Computed values

| Compound | Theory | ΔE vs. initial structure [eV] |
|---|---|---|
| Si: the Si(001) surface with 4 N and 2 H added, structure 4362cf | PBEsol | -5.21 |